rev-vdW-DF2 run on solid Mo(C9H14Si)(CO)3 (C9H14Si has SMILES C[Si](C)(C)c1ccccc1), 2 formula units per primitive cell of the P-1 molecular crystal finished: mean Mo-C bond length = 2.249 Å, shortest intermolecular O-H contact = 2.44 Å, shortest intermolecular C-H contact = 2.79 Å, shortest intermolecular O-C contact = 3.10 Å, shortest intermolecular Mo-O contact = 4.31 Å